Computed values

Compound  Space group  Case  Method  Ionization energy [eV]
Zr2GeO6  C2/c  (010) surface  DFT-r2SCAN  7.7
Be$_{26}$PdS$_{27}$(110) surface  F-43m  -  DFT-r2SCAN  6.3
wurtzite-stannite Cu2CdGeS4  Pmn21  (010) surface  DFT-r2SCAN  5.2
Tl$_{4}$Hf$_{3}$O$_{12}$(111) surface  P-1  -  DFT-r2SCAN  6.9